Within r²SCAN, tetragonal AlCr2 [I4/mmm] (remark: metallic, and in good metals electrons carry most of the heat) is found to have a Pugh's ratio B/G of 1.00, a longitudinal speed of sound of 7.16 km s⁻¹, a shear wave velocity of 4.69 km s⁻¹, a mean sound velocity vm of 5.14 km s⁻¹, a Debye temperature θD of 645 K and a minimal lattice thermal conductivity (k_min) of 1.6 W/mK. Y6Fe2Pd [Immm] was studied in r²SCAN, where its Y 4d PDOS per atom integrated over occupied states equals 2.1, its Y 4d-band center vs. EF (occupied states) equals -1.41 eV, its Fe 3d PDOS per atom integrated over occupied states equals 6.8, its Fe 3d-band center vs. EF (occupied states) equals -2.22 eV, its Pd 4d PDOS per atom integrated over occupied states equals 9.3 and its Pd 4d-band center vs. EF (occupied states) equals -3.20 eV.